Cu₂GeSiAs₄ (space group I4̄2m, no. 121) was studied in r²SCAN+SOC, where its DOS within ~0.2 eV of EF equals 0.316 states/eV per atom.